Computed values

isolated Mo adatom on Cu(111), unreacted with the surface / RPBE (remark: the same calculation in r2SCAN+rVV10 missed its lab check) / E_bind vs. free atom (> 0 if bound): 2.03 eV
single Ir adatom on hydroxylated monoclinic HfO2(-111), with 2.3 terminal OH and 2.3 bridging OH per nm², surface reaction allowed / GGA-PBEsol (remark: the same calculation in r2SCAN+rVV10 missed its lab check; it reacts with the surface, and a lower structure may well be missing) / E_bind vs. free atom (> 0 if bound): 4.18 eV
single molybdenum adatom on the (111) surface of TiN with a full monolayer of oxygen where the next nitrogen layer would be, unreacted with the surface / RPBE (remark: the same calculation in r2SCAN+rVV10 missed its lab check; an idealized termination) / E_bind vs. free atom (> 0 if bound): 2.51 eV
lone Mo adatom on H/Si(111) with every first-layer Si atom bearing one H, surface reaction allowed / rev-vdW-DF2 (remark: the same calculation in r2SCAN+rVV10 missed its lab check; it reacts with the surface, and a lower structure may well be missing) / E_bind vs. free atom (> 0 if bound): 3.25 eV
single Ru adatom on a free monolayer of MoS2, with one top S in 16 missing, unreacted with the surface / GGA-PBEsol (remark: the same calculation in r2SCAN+rVV10 missed its lab check) / E_bind vs. free atom (> 0 if bound): 5.43 eV
a single Ni adatom on α-cristobalite SiO2(101) with 4.9 single silanols per nm², unreacted with the surface / HSE06+D3(BJ)//r2SCAN+rVV10 (remark: the same calculation in r2SCAN+rVV10 missed its lab check) / E_bind vs. free atom (> 0 if bound): 0.65 eV
single Ru atom on pristine α-Al2O3(0001), unreacted with the surface / rev-vdW-DF2 (remark: the same calculation in r2SCAN+rVV10 missed its lab check) / E_bind vs. free atom (> 0 if bound): 2.04 eV
single adsorbed molybdenum atom on bare (0001)-oriented theta-TaN terminated by its tantalum plane, unreacted with the surface / r2SCAN+rVV10 (remark: this method missed its lab check; the program warned about an electronic state; the slab's magnetism may be an artefact) / E_bind vs. free atom (> 0 if bound): 4.98 eV
isolated Mo adatom on Ta(110), unreacted with the surface / r2SCAN+rVV10 (remark: this method missed its lab check) / E_bind vs. free atom (> 0 if bound): 4.85 eV
lone titanium adatom on monolayer WS2, unreacted with the surface / rev-vdW-DF2 (remark: the same calculation in r2SCAN+rVV10 missed its lab check) / E_bind vs. free atom (> 0 if bound): 2.16 eV
isolated W adatom on Pt(111), unreacted with the surface / r2SCAN+rVV10 (remark: this method missed its lab check; the program warned about an electronic state) / E_bind vs. free atom (> 0 if bound): 6.37 eV
single Cu adatom on Ru(0001), with a quarter layer of O in hcp hollows (2×2), unreacted with the surface / RPBE (remark: the same calculation in r2SCAN+rVV10 missed its lab check) / E_bind vs. free atom (> 0 if bound): 2.31 eV
single nickel adatom on a bare AlN(10-10) surface, unreacted with the surface / HSE06+D3(BJ)//r2SCAN+rVV10 (remark: the same calculation in r2SCAN+rVV10 missed its lab check) / E_bind vs. free atom (> 0 if bound): 2.48 eV
single Rh adatom on bare rutile TiO2(110), unreacted with the surface / r2SCAN+rVV10 (remark: this method missed its lab check; depends on the slab's thickness) / E_bind vs. free atom (> 0 if bound): 2.65 eV
lone silver adatom on monolayer WSe2, unreacted with the surface / HSE06+D3(BJ)//r2SCAN+rVV10 (remark: the same calculation in r2SCAN+rVV10 missed its lab check) / E_bind vs. free atom (> 0 if bound): 0.76 eV
single tungsten adatom on a bare GaAs(110) surface, surface reaction allowed / r2SCAN+rVV10 (remark: this method missed its lab check; it reacts with the surface, and a lower structure may well be missing) / E_bind vs. free atom (> 0 if bound): 4.02 eV
isolated Pt adatom on W(110), unreacted with the surface / RPBE (remark: the same calculation in r2SCAN+rVV10 missed its lab check) / E_bind vs. free atom (> 0 if bound): 5.88 eV
single tantalum adatom on a bare GaN(10-10) surface, unreacted with the surface / r2SCAN+rVV10 (remark: this method missed its lab check) / E_bind vs. free atom (> 0 if bound): 6.12 eV